Calculations on LaRu2Al2 (I4/mmm) with GGA-PBEsol yield an enthalpy of formation of -0.39 eV atom⁻¹.
Calculations on Ti4C2PSe (P-6m2) with r2SCAN meta-GGA yield an enthalpy of formation of -1.21 eV atom⁻¹.
Calculations on Sr2In2Si2PN5 (P1) with MACE-MPA-0+D3(BJ) (machine-learned potential) yield an enthalpy of formation of -0.71 eV atom⁻¹.
Calculations on titanium monoaluminide (TiAl) (P4/mmm) with DFT-LDA (remark: doubtful: it includes the strain energy of another functional's geometry) yield an enthalpy of formation of -0.11 eV atom⁻¹. Experiment gives TiAl (L10 (γ), P4/mmm) a formation enthalpy of -75.3 kJ/mol, or -0.39 eV/atom (298 K).